DFT results

Q: What does r2SCAN give for Mn4Co8ZnIn3 (space group Pm-3m) (-1% biaxial strain in the (110) plane)?
A: The net magnetic moment is 1.41 μB/atom.

Task: estimate the r2SCAN+rVV10 result for orthorhombic CuSnZn2O4 (space group Pmm2).
Answer: net magnetic moment 0.13 μB/atom

Q: What does MS-B86bl give for γ-iron (uniaxial strain ε = -1.5% along [110])?
A: The net magnetic moment is 2.65 μB/atom.
Measurements on Fe (fcc, Fm-3m) find a saturation moment per atom of 2.5 μB (film, metastable fcc, epitaxial, high-spin, lattice constant 3.65 A).

Q: What does HSE06 give for monoclinic Co2NiCu (space group P21/m) (uniaxial strain ε = -1.5% along [100]) (remark: doubtful: the cells may be in different spin or electronic states, so their differences needn't come from the stated change)?
A: The net magnetic moment is 1.24 μB/atom.

Q: What does LDA give for orthorhombic Fe2Pd3Ni3 (space group Pmmm) (biaxially strained by -1% in the (001) plane)?
A: The net magnetic moment is 1.12 μB/atom.

Task: estimate the SOGGA result for tetragonal Cs2CrClBr5 (space group I4mm) (biaxially strained by +1.2% in the (001) plane).
Answer: net magnetic moment 0.23 μB/atom

Q: What does r2SCAN give for Co3In2 (space group P-3m1)?
A: The net magnetic moment is 1.01 μB/atom.

Q: What does HSE06 give for Fe2I5Br (space group Cm)?
A: The net magnetic moment is 1.25 μB/atom.